Relaxed structures from a DFT study of In on Hf's site next to Nb on Hf's site in HfO2 (P21/c)

They can include metastable forms and reference structures, such as a clean host or a free molecule. Learned potentials proposed many of the starting structures, and made any amorphous part.

A periodic cell (Hf46InNbO96, charge -2, net moment 2 μB), relaxed in HSE06:
144
Lattice="-4.2489 10.3633 -5.2169 4.2489 10.3633 5.2169 11.0918 -5.1816 -5.2374" pbc="T T T"
Hf 7.732 5.399 -8.924
O 6.168 6.52 -7.945
O 6.648 3.847 -7.726
O 6.654 9.024 -7.739
O 8.481 0.865 -7.033
O 8.47 6.037 -7.028
O 3.371 6.057 -7.036
O 8.475 11.223 -7.037
Hf 5.091 10.147 -6.759
Hf 5.08 4.959 -6.747
Hf 7.303 2.372 -6.317
Hf 2.195 7.561 -6.308
Hf 7.302 7.556 -6.317
O 9.027 8.631 -6.052
O 9.026 -1.727 -6.039
O 3.909 3.468 -6.043
O 9.022 3.454 -6.043
O -1.21 8.639 -6.015
O 3.919 8.642 -6.033
O 10.844 6.439 -5.353
O 5.744 11.619 -5.355
O 10.851 11.625 -5.358
O 10.845 -3.93 -5.323
O 5.748 1.248 -5.347
O 10.84 1.253 -5.347
O 5.739 6.434 -5.338
O 0.62 6.45 -5.34
O 0.638 11.625 -5.324
O 6.224 3.924 -5.119
O 1.104 9.106 -5.105
O 6.227 9.11 -5.148
O 8.046 1.722 -4.426
O 2.938 6.898 -4.424
O 8.043 6.908 -4.427
O -2.195 12.1 -4.387
O 2.952 12.074 -4.432
O 8.056 12.088 -4.438
Hf 9.77 -2.376 -4.151
Hf 4.63 2.797 -4.154
Hf 9.766 2.802 -4.152
Hf 9.768 7.991 -4.156
Hf 9.766 13.17 -4.153
Hf -0.463 7.988 -4.136
Hf 4.661 7.997 -4.134
Hf -0.461 13.165 -4.134
Hf 4.659 13.175 -4.136
Hf 6.867 0.211 -3.702
Hf 11.985 0.213 -3.72
Hf 1.759 5.397 -3.703
Hf 6.864 5.398 -3.699
Hf 11.984 5.402 -3.713
Hf 1.775 10.58 -3.678
Hf 6.867 10.576 -3.706
Hf 11.999 10.572 -3.712
Hf 6.87 15.758 -3.701
O 8.599 -0.862 -3.433
O 3.486 4.323 -3.421
O 8.588 4.313 -3.435
O -1.644 9.493 -3.412
O 3.471 9.467 -3.428
O 8.618 9.51 -3.447
O 3.472 14.668 -3.414
O 8.595 14.681 -3.43
O 5.339 11.731 -2.761
O 5.319 1.339 -2.726
O 10.423 1.333 -2.742
O 0.188 6.511 -2.733
O 5.291 6.512 -2.727
O 10.41 6.519 -2.742
O 0.17 11.691 -2.727
O 10.432 11.7 -2.742
O 5.309 16.884 -2.731
O 5.879 9.006 -2.583
O 5.835 -1.333 -2.492
O 0.688 3.845 -2.502
O 10.888 3.845 -2.511
O 5.79 3.851 -2.499
O 0.661 9.025 -2.499
O 10.909 9.024 -2.511
O 0.672 14.201 -2.502
O 5.784 14.228 -2.501
O 7.627 0.876 -1.82
O 2.49 6.034 -1.806
O 12.709 6.04 -1.812
O 7.611 6.052 -1.822
O 7.64 11.236 -1.838
O 2.485 11.255 -1.824
O 2.503 16.427 -1.821
O 2.527 0.884 -1.741
Nb 4.263 10.152 -1.562
Hf 4.217 -0.217 -1.526
Hf -0.885 4.96 -1.532
Hf 4.218 4.964 -1.528
Hf 9.323 4.97 -1.541
Hf -0.892 10.147 -1.524
Hf 9.332 10.144 -1.543
Hf -0.888 15.331 -1.531
Hf 4.218 15.326 -1.523
Hf 1.328 2.356 -1.093
Hf 6.441 2.373 -1.093
Hf 11.56 2.376 -1.101
Hf 1.345 7.564 -1.08
Hf 6.411 7.59 -1.103
Hf 11.554 7.554 -1.1
Hf 1.341 12.73 -1.088
Hf 6.417 12.699 -1.084
Hf 1.318 17.921 -1.099
O 3.046 3.463 -0.799
O 8.159 3.465 -0.817
O 13.27 3.461 -0.818
O 3.002 8.62 -0.787
O 8.172 8.633 -0.827
O 3.026 13.853 -0.796
O 4.869 6.426 -0.123
O 10 6.422 -0.132
O 4.826 11.702 -0.125
O 0.238 3.927 0.11
O 5.361 3.921 0.109
O 10.471 3.92 0.103
O 0.224 9.112 0.118
O 5.359 9.065 0.063
O 10.477 9.102 0.099
O 0.231 14.301 0.113
O 5.354 14.314 0.103
O 0.241 19.473 0.12
O 2.06 6.892 0.813
O 7.191 6.891 0.781
O 12.294 6.909 0.796
O 2.047 12.102 0.816
O 7.207 12.113 0.762
O 2.066 17.264 0.805
Hf 3.777 8.023 1.051
Hf 8.9 7.988 1.074
Hf 3.816 13.134 1.083
Hf 6.005 5.407 1.508
In 6.019 10.537 1.508
O 2.613 4.311 1.803
O 2.584 9.492 1.818
O 7.805 9.465 1.826
O 2.617 14.676 1.81
O 4.436 6.496 2.481
O 4.381 11.716 2.553
O 4.875 8.986 2.732
Hf 3.365 10.156 3.686

A periodic cell (Hf46InNbO96, charge -1, net moment 1 μB), relaxed in HSE06:
144
Lattice="-4.2489 10.3633 -5.2169 4.2489 10.3633 5.2169 11.0918 -5.1816 -5.2374" pbc="T T T"
In 7.766 5.349 -8.923
O 6.13 6.529 -7.923
O 6.613 3.796 -7.713
O 6.666 9.032 -7.732
O 8.474 0.868 -7.042
O 3.356 6.044 -7.033
O 8.514 6.055 -6.976
O 8.486 11.242 -7.042
Hf 5.096 4.975 -6.764
Hf 5.088 10.139 -6.759
Hf 7.3 2.371 -6.318
Hf 7.314 7.539 -6.33
Hf 2.187 7.551 -6.307
O 9.005 -1.706 -6.028
O 3.908 3.463 -6.029
O 9.022 3.453 -6.032
O -1.183 8.633 -6.002
O 3.908 8.642 -6.031
O 9.026 8.653 -6.033
O 10.797 -3.877 -5.417
O 5.738 1.256 -5.343
O 10.851 1.263 -5.348
O 0.63 6.43 -5.348
O 5.74 6.437 -5.332
O 10.865 6.445 -5.339
O 0.629 11.613 -5.336
O 5.736 11.621 -5.347
O 10.871 11.617 -5.346
O 6.219 3.928 -5.11
O 1.1 9.096 -5.114
O 6.217 9.111 -5.12
O 8.047 1.718 -4.42
O 2.943 6.901 -4.428
O 8.039 6.918 -4.41
O -2.178 12.127 -4.442
O 2.933 12.082 -4.424
O 8.049 12.079 -4.434
Hf 9.788 -2.401 -4.148
Hf 4.647 2.817 -4.143
Hf 9.763 2.805 -4.15
Nb -0.461 8.012 -4.144
Hf 4.656 7.989 -4.148
Hf 9.765 7.99 -4.148
Hf -0.483 13.161 -4.141
Hf 4.649 13.167 -4.145
Hf 9.767 13.178 -4.147
Hf 6.879 0.21 -3.702
Hf 11.987 0.217 -3.715
Hf 1.737 5.422 -3.705
Hf 6.872 5.402 -3.707
Hf 11.99 5.401 -3.711
Hf 1.753 10.57 -3.695
Hf 6.873 10.579 -3.712
Hf 11.998 10.578 -3.713
Hf 6.872 15.762 -3.706
O 8.595 -0.878 -3.422
O 3.467 4.319 -3.424
O 8.59 4.315 -3.428
O -1.516 9.46 -3.397
O 3.484 9.498 -3.424
O 8.589 9.494 -3.424
O 3.473 14.673 -3.424
O 8.577 14.67 -3.427
O 5.307 1.336 -2.73
O 10.421 1.333 -2.738
O 0.153 6.511 -2.725
O 5.306 6.52 -2.728
O 10.413 6.513 -2.739
O 0.203 11.703 -2.718
O 5.309 11.698 -2.737
O 10.416 11.675 -2.747
O 5.301 16.88 -2.736
O 5.787 -1.335 -2.504
O 5.781 3.85 -2.506
O 10.897 3.846 -2.514
O 0.669 3.852 -2.501
O 0.714 9.026 -2.498
O 5.789 9.029 -2.507
O 10.897 9.022 -2.513
O 0.675 14.217 -2.493
O 5.78 14.209 -2.507
O 2.504 0.864 -1.818
O 7.615 0.867 -1.814
O 7.612 6.047 -1.813
O 2.495 6.064 -1.822
O 12.721 6.054 -1.83
O 2.509 11.239 -1.814
O 7.616 11.235 -1.82
O 2.505 16.421 -1.821
Hf 4.222 -0.213 -1.529
Hf -0.896 4.964 -1.52
Hf 4.213 4.967 -1.536
Hf 9.334 4.967 -1.539
Hf -0.884 10.145 -1.508
Hf 4.221 10.147 -1.534
Hf 9.336 10.15 -1.541
Hf -0.89 15.331 -1.522
Hf 4.217 15.332 -1.533
Hf 1.323 2.366 -1.083
Hf 6.437 2.375 -1.093
Hf 11.554 2.376 -1.102
Hf 1.32 7.559 -1.097
Hf 6.438 7.555 -1.095
Hf 11.558 7.56 -1.097
Hf 1.328 12.741 -1.089
Hf 6.445 12.743 -1.097
Hf 1.33 17.927 -1.077
O 3.047 3.471 -0.819
O 8.158 3.458 -0.819
O 13.256 3.472 -0.819
O 3.047 8.645 -0.808
O 8.155 8.644 -0.814
O 3.044 13.83 -0.805
O 4.869 6.438 -0.12
O 9.982 6.438 -0.129
O 4.88 11.619 -0.13
O 0.239 3.94 0.11
O 5.355 3.924 0.102
O 10.462 3.926 0.098
O 0.243 9.108 0.116
O 5.356 9.105 0.102
O 10.462 9.108 0.101
O 0.246 14.288 0.116
O 5.354 14.289 0.107
O 0.221 19.445 0.081
O 2.07 6.905 0.797
O 7.181 6.899 0.79
O 12.288 6.904 0.79
O 2.082 12.075 0.794
O 7.187 12.08 0.791
O 2.126 17.227 0.791
Hf 3.785 7.99 1.082
Hf 8.9 7.986 1.073
Hf 3.794 13.17 1.083
Hf 6.001 5.395 1.517
Hf 6.009 10.577 1.513
O 2.624 4.33 1.804
O 2.613 9.491 1.805
O 7.724 9.482 1.806
O 2.602 14.647 1.819
O 4.442 6.523 2.496
O 4.451 11.691 2.47
O 4.931 9.028 2.712
Hf 3.36 10.155 3.699

A periodic cell (Hf46InNbO96, charge +1, net moment 1 μB), relaxed in HSE06:
144
Lattice="-4.2489 10.3633 -5.2169 4.2489 10.3633 5.2169 11.0918 -5.1816 -5.2374" pbc="T T T"
In 7.671 5.272 -8.918
O 6.169 6.534 -7.9
O 6.598 3.792 -7.706
O 6.7 8.954 -7.666
O 8.49 11.226 -7.06
O 8.473 0.881 -7.049
O 3.362 6.053 -7.039
O 8.478 6.181 -6.965
Hf 5.067 4.957 -6.76
Hf 5.097 10.127 -6.743
Hf 7.292 2.37 -6.313
Nb 7.326 7.516 -6.33
Hf 2.192 7.556 -6.313
O 9.027 -1.714 -6.034
O 3.898 3.458 -6.02
O 8.999 3.5 -6.033
O 3.908 8.647 -6.023
O 8.92 8.638 -6.036
O -1.214 8.65 -6.015
O 10.857 -3.887 -5.395
O 10.849 1.254 -5.352
O 5.8 6.476 -5.39
O 10.843 11.597 -5.357
O 5.74 1.257 -5.337
O 0.629 6.446 -5.337
O 10.839 6.441 -5.349
O 0.612 11.637 -5.328
O 5.73 11.605 -5.342
O 6.199 3.941 -5.109
O 1.104 9.116 -5.11
O 6.24 9.082 -5.121
O 8.012 6.929 -4.468
O 8.052 1.721 -4.426
O 2.956 6.888 -4.437
O -2.127 12.081 -4.411
O 2.924 12.09 -4.424
O 8.039 12.062 -4.447
Hf 9.763 2.806 -4.151
Hf 9.739 13.153 -4.157
Hf 9.777 -2.41 -4.149
Hf 4.646 2.8 -4.136
Hf -0.476 8.001 -4.133
Hf 4.655 7.998 -4.143
Hf 9.757 7.983 -4.137
Hf -0.333 13.227 -4.134
Hf 4.652 13.167 -4.141
Hf 6.892 0.206 -3.701
Hf 11.994 0.215 -3.72
Hf 1.758 5.409 -3.712
Hf 6.871 5.385 -3.704
Hf 11.984 5.395 -3.713
Hf 1.764 10.576 -3.695
Hf 6.869 10.569 -3.704
Hf 11.971 10.579 -3.721
Hf 6.866 15.758 -3.711
O 8.635 -0.875 -3.421
O 3.466 4.301 -3.412
O 8.59 4.321 -3.432
O -1.578 9.536 -3.388
O 3.479 9.492 -3.419
O 8.585 9.48 -3.419
O 3.485 14.682 -3.424
O 8.582 14.672 -3.427
O 5.309 6.511 -2.755
O 5.319 1.328 -2.725
O 10.431 1.308 -2.745
O 0.191 6.525 -2.727
O 10.407 6.515 -2.743
O 0.205 11.724 -2.717
O 5.303 11.695 -2.732
O 10.408 11.674 -2.745
O 5.305 16.883 -2.733
O 5.794 -1.332 -2.505
O 5.787 3.847 -2.507
O 10.887 3.837 -2.521
O 0.657 3.864 -2.509
O 0.688 9.039 -2.483
O 5.784 9.027 -2.505
O 10.9 9.022 -2.519
O 0.69 14.232 -2.504
O 5.786 14.208 -2.507
O 7.631 0.858 -1.814
O 2.506 6.062 -1.828
O 7.624 6.065 -1.832
O 12.721 6.054 -1.835
O 2.503 11.232 -1.808
O 7.616 11.237 -1.821
O 2.508 16.43 -1.814
O 2.491 0.883 -1.746
Hf 4.223 -0.216 -1.52
Hf -0.916 4.978 -1.527
Hf 4.215 4.971 -1.541
Hf 9.336 4.968 -1.536
Hf -0.869 10.143 -1.514
Hf 4.221 10.149 -1.526
Hf 9.334 10.152 -1.537
Hf -0.902 15.326 -1.528
Hf 4.225 15.337 -1.533
Hf 1.29 2.416 -1.147
Hf 6.461 2.367 -1.11
Hf 11.543 2.367 -1.108
Hf 1.331 7.551 -1.093
Hf 6.447 7.564 -1.101
Hf 11.557 7.56 -1.101
Hf 1.331 12.735 -1.085
Hf 6.436 12.736 -1.093
Hf 1.314 17.928 -1.084
O 3.048 3.476 -0.783
O 8.164 3.456 -0.825
O 13.237 3.464 -0.829
O 3.044 8.642 -0.802
O 8.159 8.654 -0.804
O 3.033 13.836 -0.811
O 4.882 6.447 -0.127
O 9.99 6.441 -0.127
O 4.869 11.622 -0.123
O 0.262 3.909 0.131
O 5.393 3.949 0.1
O 10.464 3.919 0.096
O 0.239 9.103 0.107
O 5.357 9.114 0.107
O 10.48 9.109 0.102
O 0.185 14.276 0.094
O 5.347 14.293 0.103
O 0.183 19.423 0.065
O 2.084 6.865 0.79
O 7.192 6.92 0.79
O 12.306 6.893 0.782
O 2.062 12.084 0.794
O 7.175 12.079 0.811
O 2.051 17.281 0.809
Hf 3.789 7.988 1.077
Hf 8.909 8.001 1.078
Hf 3.778 13.177 1.066
Hf 6.037 5.43 1.521
Hf 6.001 10.571 1.52
O 2.585 4.217 1.819
O 2.604 9.485 1.802
O 7.724 9.503 1.819
O 2.598 14.678 1.8
O 4.425 6.502 2.493
O 4.448 11.708 2.473
O 4.919 9.029 2.706
Hf 3.346 10.146 3.693

A periodic cell (Hf46InNbO96), relaxed in HSE06:
144
Lattice="-4.2489 10.3633 -5.2169 4.2489 10.3633 5.2169 11.0918 -5.1816 -5.2374" pbc="T T T"
In 7.748 5.341 -8.961
O 6.179 6.541 -7.896
O 6.619 3.806 -7.72
O 6.705 8.961 -7.666
O 8.483 0.886 -7.052
O 3.37 6.053 -7.038
O 8.479 11.23 -7.039
O 8.475 6.156 -6.925
Hf 5.09 4.961 -6.773
Hf 5.097 10.129 -6.744
Hf 7.302 2.375 -6.324
Nb 7.333 7.51 -6.337
Hf 2.193 7.551 -6.309
O 8.932 8.629 -6.053
O 9.009 -1.704 -6.029
O 3.909 3.46 -6.034
O 9.003 3.493 -6.016
O 3.909 8.644 -6.021
O -1.212 8.653 -6.012
O 10.793 -3.884 -5.41
O 10.85 1.27 -5.354
O 5.802 6.475 -5.388
O 10.849 11.61 -5.357
O 5.747 1.259 -5.346
O 0.634 6.431 -5.338
O 10.842 6.447 -5.346
O 0.629 11.615 -5.338
O 5.735 11.607 -5.34
O 6.207 3.943 -5.115
O 1.107 9.101 -5.105
O 6.241 9.085 -5.123
O 8.007 6.945 -4.457
O 8.052 1.719 -4.425
O 2.955 6.886 -4.43
O -2.185 12.126 -4.434
O 2.936 12.08 -4.425
O 8.044 12.08 -4.433
Hf 9.79 -2.408 -4.15
Hf 9.764 13.172 -4.158
Hf 4.653 2.802 -4.147
Hf 9.765 2.802 -4.149
Hf -0.468 7.992 -4.128
Hf 4.656 7.998 -4.143
Hf 9.761 7.985 -4.14
Hf -0.482 13.156 -4.147
Hf 4.651 13.167 -4.142
Hf 6.893 0.206 -3.698
Hf 11.998 0.222 -3.718
Hf 1.76 5.393 -3.701
Hf 6.873 5.388 -3.705
Hf 11.984 5.401 -3.713
Hf 1.757 10.578 -3.701
Hf 6.876 10.575 -3.71
Hf 11.98 10.581 -3.719
Hf 6.87 15.762 -3.708
O 8.632 -0.876 -3.415
O 3.478 4.303 -3.42
O 8.592 4.324 -3.432
O 3.482 9.493 -3.421
O 8.594 9.49 -3.429
O 3.474 14.668 -3.419
O 8.588 14.68 -3.432
O -1.579 9.478 -3.349
O 5.311 6.512 -2.752
O 5.32 1.33 -2.734
O 10.426 1.311 -2.739
O 0.197 6.518 -2.725
O 10.401 6.518 -2.745
O 0.19 11.695 -2.718
O 5.309 11.697 -2.734
O 10.415 11.679 -2.748
O 5.305 16.879 -2.732
O 5.793 -1.337 -2.502
O 5.795 3.847 -2.511
O 10.888 3.838 -2.518
O 0.662 3.85 -2.494
O 0.708 9.032 -2.479
O 5.788 9.028 -2.509
O 10.899 9.023 -2.515
O 0.67 14.21 -2.494
O 5.784 14.211 -2.506
O 2.507 0.872 -1.823
O 7.628 0.859 -1.811
O 2.51 6.054 -1.818
O 7.623 6.061 -1.833
O 12.71 6.051 -1.833
O 2.505 11.24 -1.814
O 7.617 11.23 -1.822
O 2.503 16.42 -1.82
Hf 4.218 -0.219 -1.53
Hf -0.899 4.965 -1.519
Hf 4.224 4.959 -1.532
Hf 9.334 4.966 -1.536
Hf -0.862 10.13 -1.508
Hf 4.223 10.15 -1.532
Hf 9.337 10.151 -1.537
Hf -0.899 15.334 -1.535
Hf 4.216 15.331 -1.531
Hf 1.324 2.363 -1.081
Hf 6.443 2.369 -1.095
Hf 11.549 2.373 -1.099
Hf 1.337 7.549 -1.093
Hf 6.443 7.558 -1.097
Hf 11.558 7.562 -1.096
Hf 1.326 12.739 -1.093
Hf 6.442 12.739 -1.098
Hf 1.319 17.928 -1.09
O 3.045 3.471 -0.816
O 8.159 3.46 -0.819
O 13.245 3.467 -0.828
O 3.051 8.643 -0.806
O 8.161 8.643 -0.815
O 3.034 13.834 -0.801
O 4.875 6.439 -0.125
O 9.989 6.436 -0.127
O 4.873 11.621 -0.126
O 0.231 3.942 0.13
O 5.359 3.922 0.1
O 10.464 3.922 0.099
O 0.24 9.11 0.109
O 5.36 9.107 0.098
O 10.47 9.108 0.105
O 0.188 14.282 0.101
O 5.352 14.282 0.108
O 0.204 19.442 0.06
O 2.072 6.898 0.8
O 7.186 6.894 0.785
O 12.297 6.904 0.79
O 2.062 12.086 0.797
O 7.19 12.075 0.784
O 2.066 17.262 0.795
Hf 3.793 7.992 1.078
Hf 8.901 7.987 1.075
Hf 3.786 13.17 1.084
Hf 6.005 5.391 1.515
Hf 6.009 10.579 1.512
O 2.621 4.324 1.805
O 2.604 9.49 1.796
O 7.727 9.484 1.802
O 2.599 14.668 1.808
O 4.43 6.507 2.494
O 4.445 11.691 2.473
O 4.921 9.024 2.697
Hf 3.349 10.151 3.688

A periodic cell (Hf46InNbO96), relaxed in HSE06:
144
Lattice="-4.2489 10.3633 -5.2169 4.2489 10.3633 5.2169 11.0918 -5.1816 -5.2374" pbc="T T T"
In 7.738 5.361 -8.928
O 6.126 6.534 -7.919
O 6.619 3.802 -7.717
O 6.667 9.033 -7.733
O 8.483 0.879 -7.054
O 3.354 6.044 -7.033
O 8.52 6.043 -7.004
O 8.493 11.239 -7.045
Hf 5.096 4.972 -6.762
Hf 5.089 10.14 -6.76
Hf 7.301 2.375 -6.32
Hf 2.194 7.541 -6.314
Hf 7.315 7.537 -6.333
O 9.005 -1.697 -6.034
O 3.909 3.463 -6.03
O 9.029 3.458 -6.046
O -1.17 8.615 -5.973
O 9.029 8.647 -6.038
O 3.891 8.655 -6.022
O 10.796 -3.876 -5.414
O 10.859 1.26 -5.376
O 5.742 11.621 -5.351
O 5.74 1.257 -5.343
O 5.738 6.436 -5.332
O 10.862 6.437 -5.342
O 0.611 6.45 -5.339
O 0.643 11.596 -5.338
O 10.913 11.617 -5.338
O 6.222 3.925 -5.113
O 1.047 9.06 -5.053
O 6.216 9.105 -5.124
O -2.167 12.1 -4.454
O 8.054 1.713 -4.43
O 2.936 6.898 -4.429
O 8.045 6.907 -4.425
O 2.937 12.084 -4.422
O 8.058 12.073 -4.441
Hf 9.765 2.805 -4.155
Hf 9.785 -2.399 -4.144
Hf 4.652 2.81 -4.147
Nb -0.472 8.012 -4.118
Hf 4.657 7.987 -4.147
Hf 9.76 7.99 -4.149
Hf -0.485 13.157 -4.145
Hf 4.655 13.171 -4.148
Hf 9.767 13.181 -4.148
Hf 6.882 0.211 -3.702
Hf 11.99 0.212 -3.718
Hf 1.755 5.4 -3.717
Hf 6.871 5.399 -3.708
Hf 11.993 5.403 -3.706
Hf 1.767 10.584 -3.69
Hf 6.875 10.578 -3.717
Hf 11.989 10.572 -3.705
Hf 6.873 15.76 -3.712
O 8.592 -0.882 -3.42
O 3.47 4.317 -3.428
O 8.591 4.309 -3.431
O -1.534 9.382 -3.434
O 3.475 9.489 -3.418
O 8.589 9.488 -3.422
O 3.473 14.675 -3.422
O 8.581 14.672 -3.429
O 0.157 6.585 -2.796
O 5.303 1.33 -2.73
O 10.427 1.333 -2.75
O 5.3 6.517 -2.728
O 10.416 6.522 -2.737
O 0.192 11.685 -2.724
O 5.309 11.694 -2.741
O 10.419 11.68 -2.747
O 5.302 16.879 -2.735
O 5.782 -1.332 -2.481
O 5.778 3.847 -2.507
O 10.9 3.848 -2.519
O 0.662 3.871 -2.505
O 0.685 9.013 -2.511
O 5.788 9.027 -2.511
O 10.91 9.039 -2.516
O 0.674 14.208 -2.494
O 5.782 14.209 -2.513
O 2.503 0.856 -1.818
O 7.621 0.874 -1.82
O 2.468 6.046 -1.822
O 7.614 6.051 -1.82
O 12.722 6.055 -1.827
O 2.501 11.232 -1.811
O 7.617 11.236 -1.826
O 2.499 16.419 -1.808
Hf 4.216 -0.207 -1.533
Hf -0.908 4.954 -1.518
Hf 4.212 4.965 -1.534
Hf 9.334 4.966 -1.542
Hf 4.228 10.149 -1.535
Hf -0.878 10.158 -1.494
Hf 9.332 10.151 -1.538
Hf -0.888 15.327 -1.524
Hf 4.215 15.333 -1.538
Hf 1.321 2.367 -1.084
Hf 6.442 2.377 -1.095
Hf 11.559 2.375 -1.107
Hf 1.336 7.563 -1.086
Hf 6.438 7.553 -1.096
Hf 11.552 7.559 -1.096
Hf 1.329 12.744 -1.086
Hf 6.447 12.742 -1.104
Hf 1.324 17.936 -1.095
O 3.046 3.464 -0.821
O 8.157 3.463 -0.817
O 13.267 3.467 -0.823
O 3.047 8.645 -0.809
O 8.152 8.646 -0.81
O 3.046 13.826 -0.811
O 4.865 6.437 -0.121
O 9.98 6.437 -0.129
O 4.877 11.625 -0.132
O 0.239 3.934 0.11
O 5.351 3.921 0.102
O 10.468 3.925 0.093
O 0.247 9.112 0.111
O 5.354 9.108 0.1
O 10.459 9.106 0.107
O 0.244 14.286 0.118
O 5.356 14.294 0.097
O 0.231 19.447 0.081
O 2.069 6.909 0.799
O 7.178 6.897 0.791
O 12.288 6.906 0.786
O 2.076 12.088 0.801
O 7.188 12.077 0.788
O 2.168 17.289 0.82
Hf 3.789 7.991 1.082
Hf 8.896 7.983 1.075
Hf 3.794 13.172 1.076
Hf 6 5.39 1.515
Hf 6.009 10.58 1.508
O 2.624 4.322 1.803
O 2.62 9.499 1.802
O 7.716 9.472 1.817
O 2.612 14.678 1.799
O 4.442 6.523 2.496
O 4.456 11.7 2.47
O 4.935 9.028 2.712
Hf 3.358 10.159 3.698

A periodic cell (Hf46InNbO96, charge -1, net moment 1 μB), relaxed in HSE06:
144
Lattice="-4.2489 10.3633 -5.2169 4.2489 10.3633 5.2169 11.0918 -5.1816 -5.2374" pbc="T T T"
Hf 7.737 5.401 -8.931
O 6.171 6.518 -7.95
O 6.652 3.845 -7.731
O 6.656 9.029 -7.735
O 8.483 0.865 -7.039
O 8.477 6.043 -7.035
O 3.369 6.055 -7.033
O 8.483 11.234 -7.048
Hf 5.08 4.955 -6.752
Hf 5.089 10.15 -6.762
Hf 7.303 2.371 -6.32
Hf 2.197 7.561 -6.311
Hf 7.304 7.554 -6.321
O 3.902 3.459 -6.051
O 9.025 -1.726 -6.038
O 9.024 3.457 -6.045
O -1.199 8.634 -6.016
O 9.023 8.638 -6.048
O 3.914 8.653 -6.022
O 10.855 1.261 -5.359
O 10.846 6.437 -5.356
O 5.747 11.62 -5.358
O 10.856 11.62 -5.355
O 10.852 -3.927 -5.337
O 5.74 1.25 -5.348
O 0.629 6.442 -5.338
O 5.733 6.436 -5.34
O 0.637 11.629 -5.327
O 6.215 3.921 -5.123
O 1.114 9.112 -5.102
O 6.227 9.104 -5.129
O 8.05 1.717 -4.434
O 2.933 6.92 -4.413
O 8.044 6.9 -4.433
O -2.19 12.106 -4.39
O 2.946 12.077 -4.435
O 8.056 12.082 -4.44
Hf 9.771 -2.376 -4.151
Hf 4.618 2.793 -4.16
Hf 9.765 2.804 -4.155
Hf 9.766 7.986 -4.155
Hf 9.77 13.171 -4.155
Hf -0.459 7.99 -4.138
Hf 4.662 7.989 -4.142
Hf -0.461 13.171 -4.138
Hf 4.657 13.168 -4.145
Hf 6.868 0.212 -3.706
Hf 11.991 0.218 -3.723
Hf 1.758 5.396 -3.705
Hf 6.866 5.391 -3.706
Hf 11.986 5.399 -3.714
Hf 1.766 10.59 -3.693
Hf 6.872 10.579 -3.713
Hf 11.997 10.571 -3.713
Hf 6.873 15.757 -3.706
O 8.597 -0.868 -3.43
O 3.486 4.332 -3.427
O 8.588 4.31 -3.434
O -1.632 9.498 -3.415
O 3.51 9.518 -3.398
O 8.596 9.488 -3.434
O 3.475 14.668 -3.42
O 8.594 14.677 -3.431
O 5.308 11.686 -2.763
O 5.314 1.339 -2.732
O 10.426 1.334 -2.749
O 0.194 6.518 -2.726
O 5.309 6.525 -2.731
O 10.414 6.516 -2.743
O 0.197 11.693 -2.725
O 10.427 11.695 -2.743
O 5.31 16.877 -2.732
O 5.834 -1.337 -2.495
O 10.893 3.846 -2.516
O 0.69 3.853 -2.503
O 5.785 3.853 -2.505
O 0.679 9.032 -2.5
O 5.791 9.039 -2.531
O 10.903 9.024 -2.515
O 0.671 14.203 -2.503
O 5.781 14.205 -2.51
O 7.627 0.88 -1.826
O 12.718 6.043 -1.821
O 2.508 6.066 -1.815
O 7.613 6.053 -1.822
O 7.628 11.232 -1.84
O 2.524 11.258 -1.823
O 2.507 16.423 -1.822
O 2.53 0.884 -1.737
Hf 4.219 -0.215 -1.528
Hf -0.888 4.957 -1.53
Hf 4.222 4.968 -1.532
Hf 9.329 4.967 -1.542
Hf -0.892 10.148 -1.525
Nb 4.215 10.134 -1.544
Hf 9.332 10.143 -1.543
Hf -0.889 15.329 -1.53
Hf 4.221 15.324 -1.529
Hf 1.334 2.36 -1.098
Hf 6.44 2.377 -1.102
Hf 11.562 2.379 -1.106
Hf 1.33 7.561 -1.093
Hf 6.431 7.575 -1.097
Hf 11.556 7.552 -1.103
Hf 1.338 12.739 -1.086
Hf 6.414 12.697 -1.098
Hf 1.328 17.916 -1.092
O 3.045 3.476 -0.802
O 8.16 3.464 -0.818
O 13.274 3.463 -0.821
O 8.162 8.639 -0.821
O 3.041 8.675 -0.808
O 3.02 13.858 -0.798
O 4.77 11.654 -0.202
O 4.871 6.437 -0.124
O 9.998 6.424 -0.133
O 5.313 9.098 0.046
O 0.237 3.932 0.111
O 5.361 3.927 0.104
O 10.472 3.92 0.098
O 0.236 9.108 0.11
O 10.474 9.102 0.095
O 0.235 14.291 0.11
O 5.349 14.296 0.1
O 0.246 19.472 0.117
O 2.071 6.908 0.791
O 7.18 6.904 0.784
O 12.297 6.903 0.791
O 2.053 12.092 0.804
O 7.165 12.125 0.76
O 2.074 17.26 0.806
Hf 3.792 8 1.081
Hf 8.907 7.988 1.077
Hf 3.807 13.141 1.078
Hf 6.01 5.4 1.51
In 6.024 10.53 1.518
O 2.615 4.318 1.8
O 2.596 9.489 1.804
O 7.806 9.467 1.823
O 2.617 14.664 1.81
O 4.439 6.494 2.482
O 4.398 11.712 2.522
O 4.884 8.977 2.728
Hf 3.368 10.156 3.681
